rev-vdW-DF2 gives the reaction Ni(iPr-amd)2(g) + SiH3Cl(g) → NiSi(s) + 2 CH3CH(CH3)NCHCH3(g) + 4/3 CH3CCH(g) + 2 HCN(g) + 10/3 H2(g) + HCl(g) (iPr-amd: N,N'-diisopropylacetamidinate) (remark: this method missed its lab check, putting depositions too far uphill) a ΔE_rxn (electronic) of 6.46 eV, a Gibbs free energy change at 200 °C for gaseous reactants and products each at 1 bar of -0.13 eV, a Gibbs free energy change at 300 °C for gaseous reactants and products each at 1 bar of -1.29 eV and a Gibbs free energy change at 400 °C for gaseous reactants and products each at 1 bar of -2.46 eV.
TASK on r2SCAN geometries predicts that AlSb (F-43m) with Ge on 1.56% of the Al sites (2.7×10²⁰ cm⁻³) (periodic array of neutral dopants, at the undoped r2SCAN+rVV10 lattice, no spin-orbit coupling) (remark: not checked against measurements) has a Ge character at the bottom of the conduction band of 2.1 % and a conduction-band-edge spin splitting ΔEc (minority − majority) of 0.017 eV.
HSE06 on r2SCAN geometries predicts that an In atom (bonded to 7 O at 2.06 to 2.52 Å) in amorphous indium-gallium oxide (2:1 In:Ga) (defect-free, quenched sample 7) (remark: such values missed their lab check, which had only other elements; a learned potential made the glass) has an indium-115 quadrupolar coupling C_Q of -171 MHz.
LDA on r2SCAN+rVV10 geometries predicts that a shorted capacitor of polar (Pca21) Hf0.5Zr0.5O2 (001) between Ti-ended TiN(111) electrodes (8 cation planes thick, ordered alloy, rock-salt TiN strained to fit the film, abrupt single-domain model, polarization counted from cubic fluorite, with Al in place of the metal of the electrode's first plane at its top interface, polarized away from the top interface) (remark: not checked against measurements; the film became distorted at an interface) has an out-of-plane electric field in the film (negative when opposite to the polarization) of -1.8 MV/cm.
RPBE//rev-vdW-DF2 predicts that the reaction AlH(CH3)2* → AlH(CH3)* + CH3* on Al/Ni-terminated NiAl(110) precovered with 2.4 acac per nm² (1.64 nm² cell, acac: acetylacetonate) (remark: the clean surface's cell may differ in width) has a transition-state destabilisation relative to the clean surface, both energies referenced to the gas (positive = less stable) of 0.70 eV.
rev-vdW-DF2 predicts that an antiparallel bilayer of H-WTe2 on GaS in AbbA AcA stacking (sites lettered from the bottom, anions in capitals, strained to a common lattice) (remark: not checked against measurements) has a change in electrostatic potential from the bottom vacuum to the top vacuum of 3.3 mV.
r2SCAN+rVV10//rev-vdW-DF2 predicts that CH3CH(CH3)NC(CH3)N* → CH3CH(CH3)NCCH3* + N*, Al/Cu-terminated θ-CuAl2(101) (remark: the same calculation in rev-vdW-DF2 missed its lab check; the surface itself rearranges) has a barrier height from the adsorbed reactant to the transition state of 1.23 eV.
RPBE+D4 predicts that O diffusion in the Ru bulk (remark: the same calculation in r2SCAN missed its lab check) has an energy barrier for interstitial O migration of 0.96 eV.
PW6B95-D3(BJ)//ωB97X-D3(BJ) gives the reactant complex of the gas-phase protolysis W(CH3O)2Br3 + CH3OH → W(CH3O)3Br2 + HBr (doublet) (remark: not checked against measurements; strong spin-orbit coupling is left out) a H − H(separated reactants) at 298 K of -89.7 kJ mol⁻¹.
r2SCAN molecular dynamics predicts that the recoil ejection of OH from the surface of hydroxylated monoclinic HfO2(-111), with 2.3 terminal OH, 2.3 bridging OH and 2.3 H2O per nm² (kick along the outward normal to the group OH as a whole, which has 1 O-Hf bond to the surface and whose O lies 0.56 Å below the highest atom, 1.31 nm² cell at 0 K, one trajectory after a recoil of 8.088 eV) (remark: the fragment may still share charge with the slab where its flight was stopped) has an Ek of OH normal to the surface (t = 50.29 fs) of 2.45 eV, an Ek of OH normal to the surface (t = 59.24 fs) of 2.13 eV, an Ek of OH normal to the surface (t = 70.11 fs) of 1.93 eV and an Ek of OH normal to the surface (t = 81.09 fs) of 1.79 eV.
RPBE on rescaled r2SCAN geometries predicts that one O atom captured by the N monovacancy in NNb (P-6m2) (O next to 6 Nb and 2 N) (remark: not checked against measurements) has a binding energy Eb between the vacancy and the O interstitial (zero-point vibrations omitted, positive if binding is favourable) of 5.63 eV and an Eb(O–vacancy) for interstitial O (positive = bound, incl. r²SCAN ZPE) of 5.67 eV.
r2SCAN molecular dynamics predicts that the recoil ejection of SiO from the surface of β-Si3N4(10-10) surface, modified from bare by replacing 2 N with 3 O (3.0 nm⁻²) (kick along the outward normal to the group SiO as a whole with ligands that it shared with its neighbours, which has 1 Si-N, 2 Si-O and 1 O-Si bonds to the surface and whose Si lies 1.04 Å below the highest atom, 1.32 nm² cell at 0 K, one trajectory after a recoil of 20.83 eV) has a peak restoring force F_max on SiO of 14.41 eV/Å, a SiO height relative to its initial position at maximum force of 0.71 Å, a SiO exit angle relative to the normal as it clears the surface of 11 deg, an E∥ of SiO as it clears the surface of 0.02 eV, a rotational and vibrational kinetic energy of SiO on leaving the surface of 1.07 eV and a substrate kinetic energy as SiO escapes from the surface of 4.62 eV.
DD-r2SCAN predicts that the complex formed by a substitutional Si impurity at the Al site and a N-site vacancy in wurtzite AlN (net spin 0 μB at charge 0 and 1 μB at charge -1) has an acceptor level (-1/0) above Ev of 5.24 eV and an acceptor level (-1/0) below Ec of 1.41 eV.
HSE06 gives N on O's site in HfZrO4 (Pc) (on the O site with 2 Hf + 2 Zr neighbours at a mean 2.19 Å, net spin 0 μB at charge +7 and 1 μB at charge +6, in a metastable form at charge +6) (remark: it has rearranged away from the named sites; one charge is never the lowest (negative U); an unsure charge correction; a lower structure may be missing; from an extrapolated curve; such values missed their lab check) a reorganisation energy λ for q = +6, starting at the q = +7 equilibrium geometry of 1.02 eV and a HR factor, q = +6, starting at the q = +7 geometry of 25.
PBEsol on HSE06 geometries predicts that the complex formed by a substitutional Al impurity at the La site and a substitutional Sr impurity at the La site in hexagonal La2O3 (P-3m1) (charge 0, spin 1/2, about C1 symmetry, nucleus: O with 4 La at 2.38 to 2.47 Å, 2.91 Å from the atom with the most spin) (remark: a lower, rearranged state exists) has a ¹⁷O isotropic hyperfine coupling constant of -3.31 MHz, an A_dip(¹⁷O) (A∥ = A_iso + 2A_dip) of -9.70 MHz, a ¹⁷O quadrupolar coupling constant CQ of -1.32 MHz and a local spin population from Voronoi analysis of 0.062 electrons.
r2SCAN-D4/SMD//B3LYP-D4 predicts that the aqueous cleavage of the Ga-O bond of Ga(OH)2(H2O)-OGa(OH)2(H2O) (a cluster model of Ga2O3) by F⁻ (3 further explicit waters, etchant at 1 mol/L, a path on which the metal first binds the new group) (remark: this method missed its lab check; the change with temperature is unreliable; the metal has fewer neighbors than in many solids, so may react far more easily than its film; the metal may hold too few waters; ωB97M-V's barriers on metals are below measured ones; forms with a further bridge, which can be much lower, were left out) has a log10 of the per-bond transition state theory rate in s⁻¹ at 80 °C in 1 M etchant of 9.4.
PBEsol gives Al-doped monoclinic Hf0.25Zr0.75O2 (P21/c) with Al on 12.5% of cation sites and charge-compensating vacancies on 3.12% of O sites (stress-free, one quasi-random Zr21Hf7Al4O62 cell) (remark: not checked against measurements; a more distorted form of the stress-free polar phase is lower) a relative energy with respect to the ferroelectric Pca2_1 phase of -54.9 meV per formula unit.
r2SCAN gives an O atom (bonded to 1 Ga and 2 Zn; 3.21 Å from the defect) (the higher in shift of 2 such) at two interstitial H from a split H2 (charge 0; as one H on metal and a hydroxyl; the metals nearest to either H are Zn at 1.7 Å, Zn at 1.7 Å, Zn at 2.3 Å, Ga at 2.4 Å and Ga at 2.6 Å) in InGaZnO4 in a low-density amorphous state at 5.53 g/cm³ (remark: not checked against measurements; a learned potential made the glass; with the core hole its sign may differ) an O 1s XPS binding energy shift (initial-state approximation) referenced to the mean of all O sites in the defect-free film of 0.00 eV and an initial-state contribution to the O 1s binding energy shift, referenced to the same atom with no defect present of 0.32 eV.
G0W0@ωB97X-D3(BJ)//ωB97X-D3(BJ) gives gaseous cyclopentanone (remark: not checked against measurements) an EB of occupied level 14 (numbered from the HOMO, degenerate levels grouped) of 22.4 eV, an EB of occupied level 15 (numbered from the HOMO, degenerate levels grouped) of 23.5 eV, an EB of occupied level 16 (numbered from the HOMO, degenerate levels grouped) of 26.5 eV and an EB of occupied level 17 (numbered from the HOMO, degenerate levels grouped) of 32.0 eV.
PBEsol gives interfacial diffusion of Pd along the Ti-terminated Ir(111)–TiN(111) coincidence boundary (matched at 16:13 surface cells, rotated by 13.9°, TiN strained by 0.8% and 0.8%) (remark: the same calculation in r2SCAN missed its lab check; an idealized interface) a ΔE_sub of Pd relative to the most stable Pd state there of 0.00 eV.
LC-ωPBE predicts that Si dangling bond with two Si and one O back bonds near the Si(001)/HfO2 interface (0.4 Å into the Si from interface 1, the upper (001) face of Si against HfO2, total charge 0, reaction: Si• + NH3 → Si-NH2 + H) (remark: one path at one site in one model; the bonds that change differ from those named; the released atom ends up bonded, not free; the products have a lower arrangement; not checked against measurements) has an energy of the final state with respect to the neutral dangling bond plus free NH3 of 0.44 eV.
LAK on r2SCAN geometries gives an O atom (of a hydroxyl; neighbours Ga at 1.97 Å (which has 5 O), Ga at 2.08 Å (5 O), Ga at 2.11 Å (5 O); H at 0.990 Å; 0.99 Å from the defect) at interstitial H (charge -1; as a hydroxyl; nearest metals Ga at 2.3 Å, Ga at 2.5 Å, Ga at 2.5 Å, Ga at 2.6 Å and Ga at 2.7 Å) in In-Ga-Zn oxide (amorphous, 1:4:1 metal atomic ratio) (remark: such values missed their lab check; a learned potential made the glass; it may ionize in a larger cell; metals trap two of the electrons, and in HSE06 such forms are almost never as stable as charge +1) an electric quadrupole coupling constant C_Q of the O-17 nucleus of -4.58 MHz and a ηQ of 0.76.
rev-vdW-DF2 on r2SCAN+rVV10 geometries gives the reaction Si-C + H2S → Si-SH + H-C of one molecule with one Si-C bond in hydrogenated a-SiC containing 42 atom % H (Si40C44H60 supercell) (at one 1.86 Å bond picked as typical, with the attacked Si bonded to 1 H and 3 C, and the leaving C to 4 Si at angles of 95°, 104° and 109° to the bond) (remark: the same calculation in r2SCAN+rVV10 missed its lab check on reaction energies; the glass is a bond-switching model) an energy change on reaction, starting from the free gas and the gas-free glass (negative when favoured) of 1.49 eV.
r2SCAN gives one impact of a neutral 25 eV Ar atom on Mo(110), with half a layer of O in threefold hollows (2×1) (incident along the normal, aimed at a point 0.1 Å from the middle of the widest gap between the top atoms, on a line that passes 1.57 Å from Mo 0.1 Å below the top and 1.60 Å from Mo 0.1 Å below the top, slab at 0 K, at the moment of the greatest force on the projectile) (remark: not checked against measurements; one trajectory, not a mean) a potential energy with respect to the substrate at rest and the projectile at infinite separation of 14.06 eV.